vdW-DF3-opt1 gives YTiSi (yttrium titanium silicide) [P4/nmm] a mean density of states in a window of roughly ±0.4 eV centred on EF of 1.100 states/eV per atom.